DFT results

Crystal  Functional  Remark  Shortest adsorbate-to-substrate P–Rh bond distance [Å]  P–H bond distance in the adsorbate [Å]
PH2 on the (211) surface of rhodium  rev-vdW-DF2  some starts fell apart, so it may be short-lived  2.26  1.42